Computed values

a (111) superlattice of perovskite CaTiO3 and CaHfO3, 3 and 1 cation planes in turn, stress-free, space group P21/c, pseudocubic axes a ≤ b ≤ c
functional: PBEsol on r2SCAN+rVV10 geometries
remark: not checked against measurements
⟨Z*_aa⟩ of Hf: 6.37 e
average Born effective charge of Hf along the b axis: 6.38 e
mean cc component of the Born effective charge tensor of Hf: 6.38 e
⟨Z*_aa⟩ of O: -3.00 e
average Born effective charge of O along the b axis: -3.00 e
mean cc component of the Born effective charge tensor of O: -3.00 e